Computed values

| crystal | space group | system | theory | δ(Sb) relative to InSb [mm/s] | nuclear quadrupole coupling constant of antimony [mm/s] | Vzz(Sb) [×10²¹ V/m²] | η of the EFG at Sb |
|---|---|---|---|---|---|---|---|
| LiYbSb | Pnma | 121Sb Mössbauer spectrum | DFT (r2SCAN) | 1.90 | -2.22 | 5.07 | 0.41 |